Computed values

Within r²SCAN-D4/SMD//B3LYP-D4, the aqueous cleavage of the Sn-O bond of Sn(OH)3-OSn(OH)2CH3 (a cluster model of a tin-oxo resist) by HF with H3O⁺ (extra explicit H2O: 3, etchant: 1 mol/L, preassociated, pathway: metal binds incoming ligand first) (remark: this method missed its lab check; the change with temperature is unreliable; the metal has fewer neighbors than in many solids, so may react far more easily than its film; the metal may hold too few waters; ωB97M-V's barriers on metals are below measured ones; forms with a further bridge, which can be much lower, were left out) is found to have a log10 of the Eyring rate per bond in s⁻¹ (80 °C, 1 mol/L of preassociated etchant) of 5.5.

the reaction in which HO₂⁻ in water oxidizes the silicon–silicon bond of the Si model cluster SiF₃-SiH₂F (3 additional explicit water molecules, 1 M etchant, stepwise oxidation) was studied in LC-ωPBE-D3(BJ)/SMD//B3LYP-D4 (remark: this method missed its lab check; the change with temperature is unreliable), where its log10 of the Eyring rate per bond in s⁻¹ (80 °C, 1 mol/L of etchant) equals 2.7.

Within r²SCAN-D4/SMD//B3LYP-D4, the aqueous oxidation of the Si-P bond of SiH2(OH)-PH2 (a cluster model of phosphorus-doped silicon) by H2O2 (3 additional explicit water molecules, 1 M etchant, stepwise oxidation) (remark: this method missed its lab check; the change with temperature is unreliable) is found to have a log10 of the Eyring rate per bond in s⁻¹ (80 °C, 1 mol/L of etchant) of 2.5.

Within ωB97M-V/C-PCM//B3LYP-D4, the aqueous cleavage of the Si-O bond of SiH(OSiH3)2-OSiH3 (a cluster model of hydrogen silsesquioxane) by HF2⁻ (3 further explicit waters, etchant at 1 mol/L, associative path) (remark: this method missed its lab check; the change with temperature is unreliable) is found to have a log10 of the Eyring rate per bond in s⁻¹ (80 °C, 1 mol/L of etchant) of 2.3.

Within PBE0-D3(BJ)/SMD//B3LYP-D4, the aqueous cleavage of the Ge-N bond of Ge(OH)3-NHGeH3 (a cluster model of germanium oxynitride) by H2O2 (keeping its O-O bond) (3 additional explicit water molecules, 1 M etchant, associative mechanism) (remark: this method missed its lab check; the change with temperature is unreliable) is found to have a log10 of the Eyring rate per bond in s⁻¹ (80 °C, 1 mol/L of etchant) of 3.8.

Si-Cl scission by HF₂⁻ (aq., Si(SiH₃)₃-Cl cluster for post-halogen-etch Si) (1 additional explicit water molecule(s), etchant 1 mol/L, associative pathway) was studied in r²SCAN-D4/SMD//B3LYP-D4 (remark: this method missed its lab check; the change with temperature is unreliable; with so few waters the barrier may be far off), where its log10 of the Eyring rate per bond in s⁻¹ (80 °C, 1 mol/L of etchant) equals 8.5.

Within r²SCAN-D4/SMD//B3LYP-D4, the reaction SiF₃-OGa(OH)₂(H₂O) + H2O assisted by H₃PO₄ (aqueous Si–O cleavage, Ga silicate cluster model) (3 additional explicit water molecules, 1 M etchant, associative mechanism) (remark: this method missed its lab check; the change with temperature is unreliable; the vibrations don't confirm a saddle; the metal has fewer neighbors than in many solids, so may react far more easily than its film; the metal may hold too few waters; forms with a further bridge, which can be much lower, were left out) is found to have a log10 of the Eyring rate per bond in s⁻¹ (80 °C, 1 mol/L of etchant) of 7.5 and a log10 of the Eyring rate per bond in s⁻¹ (160 °C, 1 mol/L of etchant) of 8.6.

Within LC-ωPBE-D3(BJ)/SMD//B3LYP-D4, HF₂⁻-induced splitting of the Sn–N bond in the oxidized tin nitride surface model SnF₃-NHSn(OH)₃ under aqueous conditions (plus 3 explicit H2O, etchant conc. 1 M, route beginning with attachment of the incoming group to the metal) (remark: this method missed its lab check; the change with temperature is unreliable; the metal has fewer neighbors than in many solids, so may react far more easily than its film; the metal may hold too few waters; ωB97M-V's barriers on metals are below measured ones; forms with a further bridge, which can be much lower, were left out) is found to have a log10 of the Eyring rate per bond in s⁻¹ (80 °C, 1 mol/L of etchant) of -4.5.

Within LC-ωPBE-D3(BJ)/SMD//B3LYP-D4, the aqueous cleavage of the Si-B bond of SiH2(OH)-BH3⁻ (a cluster model of boron-doped silicon) by HF with H3O⁺ (with 3 extra waters treated explicitly, 1 mol L⁻¹ preassembled etchant, direct pathway involving no adduct) (remark: this method missed its lab check; the change with temperature is unreliable) is found to have a log10 of the Eyring rate per bond in s⁻¹ (80 °C, 1 mol/L of preassociated etchant) of 1.9.

the aqueous oxidation of the Si-H bond of SiH(GeH3)2-H (a cluster model of SiGe) by ClO⁻ (3 further explicit waters, etchant at 1 mol/L, multistep oxidation) was studied in ωB97M-V/C-PCM//B3LYP-D4 (remark: this method missed its lab check; the change with temperature is unreliable; only the oxidant's O transfer was searched, and its Cl transfer may be much faster), where its log10 of the Eyring rate per bond in s⁻¹ (80 °C, 1 mol/L of etchant) equals -2.0.

aqueous-phase scission of the silicon–oxygen bond in Si(OSiH₃)F₂-OSiH₃ (a molecular model for SiO₂) by the F⁻ ion (6 additional explicit water molecules, 1 M etchant, associative mechanism) was studied in LC-ωPBE-D3(BJ)/SMD//B3LYP-D4 (remark: this method missed its lab check; the change with temperature is unreliable), where its log10 of the Eyring rate per bond in s⁻¹ (80 °C, 1 mol/L of etchant) equals 6.1.

the reaction of H₃PO₄ with Al(OH)₂(H₂O)–NHAl(OH)₂(H₂O) (model compound for AlN) that cleaves the Al–N linkage in aqueous solution (plus 3 explicit H2O, etchant conc. 1 M, route beginning with attachment of the incoming group to the metal) was studied in PBE0-D3(BJ)/SMD//B3LYP-D4 (remark: this method missed its lab check; the metal has fewer neighbors than in many solids, so may react far more easily than its film; the metal may hold too few waters; ωB97M-V's barriers on metals are below measured ones; forms with a further bridge, which can be much lower, were left out), where its log10 of the Eyring rate per bond in s⁻¹ (25 °C, 1 mol/L of etchant) equals 4.0.

Within LC-ωPBE-D3(BJ)/SMD//B3LYP-D4, the aqueous cleavage of the Si-Si bond of SiH(OSiH3)2-SiH3 (a cluster model of silicon's native oxide) by HF2⁻ with NH4⁺ (3 further explicit waters, etchant at 1 mol/L, its parts already together, associative path) (remark: this method missed its lab check; the change with temperature is unreliable; B3LYP-D4 and ωB97M-V disagree, so the saddle may be misplaced) is found to have a log10 of the Eyring rate per bond in s⁻¹ (80 °C, 1 mol/L of preassociated etchant) of -1.7.

Within PBE0-D3(BJ)/SMD//B3LYP-D4, Zr-O bond scission in Zr(OSiH₃)₂(OH)-OSiH₃ (Zr silicate cluster model) by aqueous HF in the presence of H₃O⁺ (extra explicit H2O: 3, etchant: 1 mol/L, preassociated, pathway: metal binds incoming ligand first) (remark: this method missed its lab check; the change with temperature is unreliable; the metal has fewer neighbors than in many solids, so may react far more easily than its film; the metal may hold too few waters; ωB97M-V's barriers on metals are below measured ones; forms with a further bridge, which can be much lower, were left out) is found to have a log10 of the Eyring rate per bond in s⁻¹ (80 °C, 1 mol/L of preassociated etchant) of 6.9.

OH⁻/N(CH₃)₄⁺ attack on the Si–O bond of Si(NH₂)(OH)₂–OSiH₃ (SiON cluster model) in water (reactants plus 3 explicit H2O, preformed etchant complex conc. 1 M, associative mechanism) was studied in ωB97M-V/C-PCM//B3LYP-D4 (remark: this method missed its lab check; the change with temperature is unreliable), where its log10 of the Eyring rate per bond in s⁻¹ (80 °C, 1 mol/L of preassociated etchant) equals 5.8.

Within PBE0-D3(BJ)/SMD//B3LYP-D4, the aqueous cleavage of the Si-O bond of Si(OSiH3)2(OH)-OH (a cluster model of SiO2) by acid hydrolysis with H3O⁺ (3 further explicit waters, etchant at 1 mol/L, associative path) (remark: this method missed its lab check; the change with temperature is unreliable; probably too high, as the hydronium must stay beside the bond) is found to have a log10 of the Eyring rate per bond in s⁻¹ (80 °C, 1 mol/L of etchant) of 0.3 and a log10 of the Eyring rate per bond in s⁻¹ (160 °C, 1 mol/L of etchant) of 0.9.

the aqueous cleavage of the Si-B bond of SiH2(OH)-BH3⁻ (a cluster model of boron-doped silicon) by HF2⁻ with NH4⁺ (with 3 extra waters treated explicitly, 1 mol L⁻¹ preassembled etchant, direct pathway involving no adduct) was studied in ωB97M-V/C-PCM//B3LYP-D4 (remark: this method missed its lab check; the change with temperature is unreliable), where its log10 of the Eyring rate per bond in s⁻¹ (80 °C, 1 mol/L of preassociated etchant) equals -2.5.

Within ωB97M-V/C-PCM//B3LYP-D4, the reaction of HBr with AlCl₂(H₂O)–PH₂ (model compound for AlP) that cleaves the Al–P linkage in aqueous solution (extra explicit H2O: 3, etchant: 1 mol/L, preassociated, pathway: metal binds incoming ligand first) (remark: this method missed its lab check; the change with temperature is unreliable; the metal has fewer neighbors than in many solids, so may react far more easily than its film; the metal may hold too few waters; ωB97M-V's barriers on metals are below measured ones) is found to have a log10 of the Eyring rate per bond in s⁻¹ (80 °C, 1 mol/L of preassociated etchant) of 5.9.

Si(OH)₃-Si(OH)₃ as a silicon cluster model, Si-Si bond oxidized by H₂O₂(aq) (3 additional explicit water molecules, 1 M etchant, stepwise oxidation) was studied in PBE0-D3(BJ)/SMD//B3LYP-D4 (remark: this method missed its lab check; the change with temperature is unreliable), where its log10 of the Eyring rate per bond in s⁻¹ (80 °C, 1 mol/L of etchant) equals 0.2.

aqueous HF-mediated cleavage of B-O in [B(OH)₃-OSiH₃]⁻, a cluster mimicking borosilicate glass (explicit solvation by 3 extra waters, 1 molar etchant, dissociative channel) was studied in PBE0-D3(BJ)/SMD//B3LYP-D4 (remark: this method missed its lab check; the change with temperature is unreliable), where its log10 of the Eyring rate per bond in s⁻¹ (80 °C, 1 mol/L of etchant) equals 6.8.

Within PBE0-D3(BJ)/SMD//B3LYP-D4, the reaction of H₃PO₄ with Al(OH)₂(H₂O)–PH₂ (model compound for AlP) that cleaves the Al–P linkage in aqueous solution (plus 3 explicit H2O, etchant conc. 1 M, route beginning with attachment of the incoming group to the metal) (remark: this method missed its lab check; the change with temperature is unreliable; the metal has fewer neighbors than in many solids, so may react far more easily than its film; the metal may hold too few waters; ωB97M-V's barriers on metals are below measured ones) is found to have a log10 of the Eyring rate per bond in s⁻¹ (80 °C, 1 mol/L of etchant) of 8.8 and a log10 of the Eyring rate per bond in s⁻¹ (160 °C, 1 mol/L of etchant) of 9.8.

the reaction of HF with SiF₃–OSiH₃ (model compound for SiO₂) that cleaves the Si–O linkage in aqueous solution (2 additional explicit water molecules, 1 M etchant, associative mechanism) was studied in ωB97M-V/C-PCM//B3LYP-D4 (remark: this method missed its lab check; the change with temperature is unreliable), where its log10 of the Eyring rate per bond in s⁻¹ (80 °C, 1 mol/L of etchant) equals 2.5.

Si(OH)₂F–OSi(OH)₃ + H₃O⁺(aq) (Si–O acid hydrolysis, SiO₂ cluster model) (6 additional explicit water molecules, 1 M etchant, associative mechanism) was studied in PBE0-D3(BJ)/SMD//B3LYP-D4 (remark: this method missed its lab check; the change with temperature is unreliable; probably too high, as the hydronium must stay beside the bond), where its log10 of the Eyring rate per bond in s⁻¹ (80 °C, 1 mol/L of etchant) equals 2.3 and its log10 of the Eyring rate per bond in s⁻¹ (160 °C, 1 mol/L of etchant) equals 2.1.

the wet-etch step in which aqueous F⁻ breaks the Si-H bond on silicon (modeled as the cluster Si(SiH₃)₃-H) (no extra explicit waters, [etchant] = 1 mol/L, by an associative mechanism) was studied in r²SCAN-D4/SMD//B3LYP-D4 (remark: this method missed its lab check; the change with temperature is unreliable; rough, as its top isn't a saddle; with so few waters the barrier may be far off), where its log10 of the Eyring rate per bond in s⁻¹ (80 °C, 1 mol/L of etchant) equals -1.8.

cleavage of Si-O in Si(OH)₃-OB(OH)₂ (cluster model for borosilicate glass) by HF₂⁻/NH₄⁺ in aqueous media (reactants plus 3 explicit H2O, preformed etchant complex conc. 1 M, associative mechanism) was studied in r²SCAN-D4/SMD//B3LYP-D4 (remark: this method missed its lab check; the change with temperature is unreliable), where its log10 of the Eyring rate per bond in s⁻¹ (80 °C, 1 mol/L of preassociated etchant) equals 6.0.

the aqueous cleavage of the Si-O bond of SiH2(SiH3)-OH (a cluster model of silicon) by F⁻ (3 additional explicit water molecules, 1 M etchant, associative mechanism) was studied in PBE0-D3(BJ)/SMD//B3LYP-D4 (remark: this method missed its lab check; rough, as its top isn't a saddle), where its log10 of the Eyring rate per bond in s⁻¹ (25 °C, 1 mol/L of etchant) equals -2.4.

Si-H bond breaking by aqueous OH⁻ etchant on silicon (SiH(SiH₃)(OH)-H cluster model) (3 additional explicit water molecules, 1 M etchant, associative mechanism) was studied in r²SCAN-D4/SMD//B3LYP-D4 (remark: this method missed its lab check; the change with temperature is unreliable), where its log10 of the Eyring rate per bond in s⁻¹ (80 °C, 1 mol/L of etchant) equals 4.7.

the aqueous cleavage of the Si-O bond of Si(C(CH3)3)(OH)2-OSiH3 (a cluster model of a low-k film or a silane's monolayer) by water (helped by H3PO4) (3 additional explicit water molecules, 1 M etchant, associative mechanism) was studied in ωB97M-V/C-PCM//B3LYP-D4 (remark: this method missed its lab check; the change with temperature is unreliable), where its log10 of the Eyring rate per bond in s⁻¹ (80 °C, 1 mol/L of etchant) equals -8.0 and its log10 of the Eyring rate per bond in s⁻¹ (160 °C, 1 mol/L of etchant) equals -6.1.

the aqueous cleavage of the Ga-O bond of Ga(OH)2(H2O)-OGa(OH)2(H2O) (a cluster model of Ga2O3) by HO2⁻ (keeping its O-O bond) (3 further explicit waters, etchant at 1 mol/L, a path on which the metal first binds the new group) was studied in PBE0-D3(BJ)/SMD//B3LYP-D4 (remark: this method missed its lab check; the metal has fewer neighbors than in many solids, so may react far more easily than its film; the metal may hold too few waters; ωB97M-V's barriers on metals are below measured ones; forms with a further bridge, which can be much lower, were left out), where its log10 of the Eyring rate per bond in s⁻¹ (25 °C, 1 mol/L of etchant) equals 4.8.

Within LC-ωPBE-D3(BJ)/SMD//B3LYP-D4, the acid attack by aqueous H₃O⁺ on Si(OH)₃-OH that hydrolyzes its Si-O bond (1 additional explicit water molecule(s), etchant 1 mol/L, associative pathway) (remark: this method missed its lab check; the change with temperature is unreliable; with so few waters the barrier may be far off) is found to have a log10 of the Eyring rate per bond in s⁻¹ (80 °C, 1 mol/L of etchant) of 2.9 and a log10 of the Eyring rate per bond in s⁻¹ (160 °C, 1 mol/L of etchant) of 3.3.

Within ωB97M-V/C-PCM//B3LYP-D4, the aqueous cleavage of the Si-Si bond of Si(NH2)3-SiH3 (a cluster model of silicon-rich nitride) by F⁻ (3 additional explicit water molecules, 1 M etchant, associative mechanism) (remark: this method missed its lab check; the change with temperature is unreliable) is found to have a log10 of the Eyring rate per bond in s⁻¹ (80 °C, 1 mol/L of etchant) of 1.9.

Within PBE0-D3(BJ)/SMD//B3LYP-D4, the aqueous cleavage of the Si-N bond of Si(OSi(OH)3)(OH)2-NHSiH3 (a cluster model of nitride with silica on it) by HO2⁻ (keeping its O-O bond) (3 additional explicit water molecules, 1 M etchant, associative mechanism) (remark: this method missed its lab check; the change with temperature is unreliable; ωB97M-V's Si-N barriers are far below those from measured etch rates) is found to have a log10 of the Eyring rate per bond in s⁻¹ (80 °C, 1 mol/L of etchant) of 6.2.